Calculated properties

At the r2SCAN+rVV10 level, monoclinic Hg$_2$AlSBr$_2$ [#12] shows a cell volume per atom of 28.6 A^3/atom.
According to DFT (r2SCAN), hexagonal Ti$_5$CuSb$_3$ [#193] has a cell volume per atom of 17.5 A^3/atom.
According to hybrid DFT (HSE06), monoclinic PdPt$_2$S$_6$ [#14] has a cell volume per atom of 22.8 A^3/atom.
According to DFT (r2SCAN), orthorhombic MgNiAs [#62] has a cell volume per atom of 14.9 A^3/atom.
According to r2SCAN+rVV10, monoclinic LiSbS$_2$ [#12] has a cell volume per atom of 22.0 A^3/atom.
At the DFT (PBEsol) level, As2 K1 Sn1 Zn4 [R-3m, #166] shows a cell volume per atom of 22.3 A^3/atom.
According to DFT (r2SCAN), hexagonal Mn$_2$SeS [#187] has a cell volume per atom of 18.4 A^3/atom.
According to DFT (r2SCAN), orthorhombic LiZn$_2$BO$_4$ [#26] has a cell volume per atom of 9.5 A^3/atom.
At the r2SCAN+D4 level, monoclinic GaSeCl [#11] shows a cell volume per atom of 26.2 A^3/atom.
According to r2SCAN+rVV10, Rb3IF2 [P-3m1] has a cell volume per atom of 28.7 A^3/atom.
According to r2SCAN+rVV10, SrPb3GeSe5 [Cm] has a cell volume per atom of 28.1 A^3/atom.
At the r2SCAN+rVV10 level, orthorhombic Hf$_2$N$_2$Se [#71] shows a cell volume per atom of 17.3 A^3/atom.